amorphous In-Zn-O with In:Zn = 5:1, 60 In atoms, pristine, quenched model 6 | r²SCAN with semicore states (remark: such values missed their lab check, which had only other elements; a learned potential made the glass) | overall mean magnitude of the ¹¹⁵In NMR quadrupolar coupling C_Q 227 MHz | mean absolute value of C_Q (e²qQ/h) for ¹¹⁵In in the 29 InO5 polyhedra 233 MHz | mean absolute value of C_Q (e²qQ/h) for ¹¹⁵In in the 29 InO6 polyhedra 219 MHz
amorphous In-Zn-O with In:Zn = 1:5, 12 In atoms, pristine, quenched model 3 | r²SCAN with semicore states (remark: such values missed their lab check, which had only other elements; a learned potential made the glass) | overall mean magnitude of the ¹¹⁵In NMR quadrupolar coupling C_Q 204 MHz | mean absolute value of C_Q (e²qQ/h) for ¹¹⁵In in the 6 InO5 polyhedra 228 MHz | mean absolute value of C_Q (e²qQ/h) for ¹¹⁵In in the 6 InO6 polyhedra 179 MHz